Simulation summary

With r²SCAN+rVV10, we obtain for Sn2PtS3Se3 (Cm) a volume per atom of 23.2 Å3/atom.
Calculations on Ba4Si3O10 (I4/mmm, #139) with SOGGA yield a volume per atom of 11.9 Å3/atom.
With GGA-PBEsol, we obtain for calcium zinc selenide (CaZn2Se3) (P3m1, #156) a volume per atom of 25.8 Å3/atom.
Calculations on titanium platinum gallium antimonide (Ti2Pt2GaSb) (I-42d, #122) with GGA-PBEsol yield a volume per atom of 18.5 Å3/atom.